Simulation summary

wurtzite HgS (P63mc), (10-10) surface, 3.7 Å film / r2SCAN meta-GGA (remark: doubtful: it includes the strain energy of another functional's geometry) / surface energy 0.2 J/m2